Computed values

Calculations on the (10-12) BeMn6Nb4Ni surface [P-3m1] (spin polarization neglected) with DFT-PBEsol yield a work function of 4.2 eV.
With DFT-r2SCAN, we obtain for the (211) Ca3Rh4Sn13 surface [Pm-3n] a work function of 4.2 eV.
Calculations on the (100) Fe6GaTi5 surface [Cmmm] (spin polarization neglected) with DFT-r2SCAN yield a work function of 4.6 eV.
Calculations on the (001) FeMn surface [P4/nmm] with DFT-r2SCAN yield a work function of 3.6 eV.
With DFT-r2SCAN, we obtain for the (211) rocksalt HV surface [Fm-3m] a work function of 3.9 eV.
With DFT-PBEsol, we obtain for the (10-10) FeMn3Sc2 surface [P63/mmc] a work function of 3.4 eV.
With r2SCAN+rVV10, we obtain for the (215) Cr2Mn2Mo surface [I4/mmm] a work function of 4.1 eV.
Calculations on the (011) surface of Ta3CoB3 [Cmcm] with DFT-r2SCAN yield a work function of 4.2 eV.
Calculations on the (100) N4OTi4 surface [I4/m] with DFT-r2SCAN yield a work function of 3.9 eV.
With DFT-r2SCAN, we obtain for the (001) CrMo3 surface [P4/nmm] a work function of 4.0 eV.
With DFT-r2SCAN, we obtain for the (310) CCr3Ga surface [Pm-3m] a work function of 4.1 eV.
With DFT-r2SCAN, we obtain for the (100) LiNi4O8 surface [F-43m] a work function of 6.5 eV.
Calculations on the (11-23) surface of Pd6S [P-31c] with DFT-r2SCAN yield a work function of 5.0 eV.
Calculations on the (10-13) GeMn surface [P6/mmm] with DFT-r2SCAN yield a work function of 4.7 eV.
With DFT-r2SCAN, we obtain for the (021) Al4CoY surface [Cmcm] (spin polarization neglected) a work function of 3.7 eV.
Calculations on the (101) surface of Co2AsP [P21/m] with DFT-r2SCAN yield a work function of 5.2 eV.
Calculations on the (130) surface of Ti4VN4 [I4/m] with DFT-r2SCAN yield a work function of 3.0 eV.
With DFT-r2SCAN, we obtain for the (110) LiTe2V surface [C2/m] a work function of 5.1 eV.
With DFT-r2SCAN, we obtain for the (11-20) NiPd4Sr surface [P-6m2] a work function of 3.9 eV.
With DFT-r2SCAN, we obtain for the (110) surface of Sn2Ge [C2/m] a work function of 4.3 eV.
With DFT-r2SCAN, we obtain for the (100) C4CaMn4 surface [I4/m] a work function of 2.2 eV.
Calculations on the (001) CaGe2Ru2 surface [I4/mmm] with DFT-r2SCAN yield a work function of 2.5 eV.
With DFT-r2SCAN, we obtain for the (201) L10 NiPt surface a work function of 4.8 eV.
Calculations on the (50-1) H30Li6Mn5Nb4 surface [C2/m] with DFT-r2SCAN yield a work function of 3.8 eV.
With DFT-r2SCAN, we obtain for the (110) CdCoTb4 surface [F-43m] (spin polarization neglected) a work function of 3.2 eV.
Calculations on the (0001) GeMnRh surface [P63/mmc] with DFT-r2SCAN yield a work function of 3.8 eV.
With DFT-r2SCAN, we obtain for the (0001) MoRu3 surface [P63/mmc] a work function of 4.6 eV.
With DFT-r2SCAN, we obtain for the (105) CuNi2Pd2 surface [I4/mmm] a work function of 4.8 eV.
With DFT-r2SCAN, we obtain for the (011) surface of Fe6Ga2B [Pnnm] a work function of 4.6 eV.
With DFT-r2SCAN, we obtain for the (210) BiSc2Te surface [Pbcm] a work function of 4.2 eV.
Calculations on the (213) surface of WPt3 [I4/mmm] with DFT-r2SCAN yield a work function of 5.2 eV.
With DFT-r2SCAN, we obtain for the (001) IrSi4Zr4 surface [C2/m] a work function of 3.8 eV.